Computed values

formula	system	theory	remark	core-level Mg 2p3/2 binding-energy shift (relative to the substrate's own line) [eV]
clean (100)-oriented MgO surface	surface Mg atom (bonded to 5 O, and to F of the adsorbate; 2.2 Å below the adsorbate-free surface's top heavy atom) beside reacted F2 (split into 2 × F (on Mg)), coverage 0.71 per nm²	HSE06 ΔSCF on r2SCAN+rVV10 geometries	its lab check passed, but had no case like this; other products may be lower	0.14